Calculated properties

* AsCa2PS6 (R3): r²SCAN+D3(BJ) E_form -1.17 eV atom⁻¹
* MgHgZnSe3 (P3m1): PBEsol+D3(BJ) E_form -0.62 eV atom⁻¹
* Cd2O6SrW (C2/m): SCAN+rVV10 E_form -2.12 eV atom⁻¹
* NaICl2 (P63/mmc): GAM E_form -1.02 eV atom⁻¹
* TeO3 (R-3c): DFT-PBEsol (remark: doubtful: two programs disagree under PBEsol) E_form -0.94 eV atom⁻¹; vs experiment: formation enthalpy -352 kJ/mol
* AlCo2Cu (I4/mmm): DFT-HSE06 (remark: doubtful: the cell isn't fully relaxed) E_form -0.16 eV atom⁻¹
* CaSSeZn (P-4m2): PET-OMat-S (machine-learned potential) E_form -1.22 eV atom⁻¹
* CdSn3Sr2 (Cm): rev-vdW-DF2 E_form -0.47 eV atom⁻¹
* Br3FNa4 (Pm-3m): SCAN+rVV10 E_form -2.06 eV atom⁻¹
* S3Se3Sn2V (R3): r²SCAN+D3(BJ) E_form -0.59 eV atom⁻¹
* Cu5InSb (P4/mmm): DFT-HSE06 E_form 0.03 eV atom⁻¹
* Co6GaSi4Zn (P6/mmm): DFT-r2SCAN (remark: doubtful) E_form -0.27 eV atom⁻¹